Computed values

With PBEsol, we obtain for the (001) surface of Co2Ni [I41/amd] (15.5 Å film) (remark: doubtful) a spin polarization P close to the Fermi level of -78.77 %.
With r²SCAN, we obtain for 2H-NiAgO$_2$ [P6$_3$/mmc] a spin polarization P close to the Fermi level of 99.57 %.